r2SCAN gives orthorhombic Mg5RhPd5Bi in Pmmm, #47 a density of states at the Fermi level of 0.34 per eV per atom.

r2SCAN gives TaNiPd in P4/nmm a density of states at the Fermi level of 0.388 per eV per atom.

r2SCAN+rVV10 predicts that Na2Sr3LaCuZn4Si5 in R3m has a density of states at the Fermi level of 0.21 per eV per atom.

r2SCAN gives orthorhombic Sr4La12Ni16Sn29Sb3 in Cmm2, #35 a density of states at the Fermi level of 0.43 per eV per atom.

r2SCAN gives tetragonal Ta2B in I4/mcm, #140 a density of states at the Fermi level of 0.438 per eV per atom.

r2SCAN predicts that hexagonal NdCuGe in P6_3/mmc, #194 has a density of states at the Fermi level of 0.32 per eV per atom.

r2SCAN gives hexagonal Pt2PbTe in P-6m2, #187 a density of states at the Fermi level of 0.48 per eV per atom.

r2SCAN predicts that orthorhombic Pd2IrSbTe2 in Pnma, #62 has a density of states at the Fermi level of 0.462 per eV per atom.

r2SCAN gives orthorhombic Na2IrN in Immm, #71 a density of states at the Fermi level of 0.182 per eV per atom.

r2SCAN+U predicts that monoclinic Co7Te3O20 in P2/m, #10 has a density of states at the Fermi level of 0.037 per eV per atom.

r2SCAN gives Pt6SnBi in Cmcm a density of states at the Fermi level of 0.551 per eV per atom.

r2SCAN gives WMo3N4 in Cmc21 a density of states at the Fermi level of 0.31 per eV per atom.

r2SCAN predicts that orthorhombic PdSbO4 in Cmmm, #65 has a density of states at the Fermi level of 0.189 per eV per atom.

r2SCAN predicts that Al8Mo11ReN24 in Amm2 has a density of states at the Fermi level of 0.11 per eV per atom.

r2SCAN predicts that rhombohedral RbSc4Zr3N8 in R-3m, #166 has a density of states at the Fermi level of 0.076 per eV per atom.

r2SCAN predicts that cubic Ni3Si in Pm-3m, #221 has a density of states at the Fermi level of 0.508 per eV per atom.

r2SCAN gives WSi2 in C2/c a density of states at the Fermi level of 0.05 per eV per atom.

r2SCAN predicts that hexagonal Mn2InN in P6_3/mmc, #194 has a density of states at the Fermi level of 0.26 per eV per atom.